First-principles data

Crystal & Symmetry & System & Method & Remark & Result \\
\hline
HfTiCSi & R3m & - & MACE-MPA-0 (machine-learned potential) & - & formation energy -0.72 eV per atom \\
MnIr$_{2}$Sn & Fm-3m & - & WC & - & net magnetic moment 1.22 μB per atom \\
SrNi$_{2}$In$_{2}$ & C2/m & - & PBEsol+SOC & - & density of states within about 0.2 eV of the Fermi level 0.652 states/eV per atom \\
UCuP$_{2}$ & I4/mmm & (001) in-plane biaxial strain of +3% & PBEsol+SOC & doubtful & density of states within about 0.2 eV of the Fermi level 1.428 states/eV per atom; largest spin moment on one atom 0.803 μB; largest orbital moment on one atom, in size 1.106 μB \\
Zr$_{6}$PdBi$_{2}$ & P-62m & - & DFT (PBEsol) & - & lowest optical phonon at the zone centre (negative if imaginary) 81.87 cm⁻¹ \\
TaMo$_{2}$ & Fd-3m & lattice parameters set to TaV$_{2}$ values & MACE-MPA-0 (machine-learned potential) & - & bulk modulus 504 GPa \\
LaYbH$_{2}$O$_{4}$ & Pm & (100) in-plane biaxial strain of -0.8% & RS-DDH & 4f levels left out & calculated smallest direct gap 6.335 eV; median energy of the optical transitions 12.42 eV \\
Mg$_{2}$TaN$_{3}$ & C2/c & -0.75% [010] uniaxial strain & mBEEF & - & hole mass (harmonic mean over directions) 0.606 m_e; energy relative to the unstrained cell 0.331 meV/atom; uniaxial stress, positive in tension -0.931 GPa \\
SrB$_{2}$PbO$_{6}$ & R-3 & - & r2SCAN+D3(BJ) & - & hole mass (harmonic mean over directions) 2.410 m_e \\
Ba$_{3}$Mg$_{3}$In$_{2}$Ga & P-62m & (11-20) in-plane biaxial strain of +3% & DFT (r2SCAN) & - & density of states within about 0.2 eV of the Fermi level 0.855 states/eV per atom; mean in-plane stress, positive in tension 1.240 GPa \\
CrB-type NbB & - & (010) in-plane biaxial strain of +3% & DFT (r2SCAN) & - & reflectance at 589 nm 52.46 %; refractive index at 589 nm 3.164; extinction coefficient at 589 nm 3.047; refractive index at 193 nm 2.015; extinction coefficient at 193 nm 2.214 \\
Ta$_{6}$FeP$_{2}$ & P-62m & shear strain of +3.38% between the [1-100] and [11-20] directions & hybrid DFT (HSE06) & - & calculated band gap 0.00 eV \\